DFT results

compound	space group	functional	volume [Å³/atom]
ordered W$_{0.5}$Mo$_{0.5}$O$_3$	R3, rhombohedral	r2SCAN+U	13
Ac$_2$MgHfSe$_6$	P2$_1$/c, monoclinic	r2SCAN+rVV10	27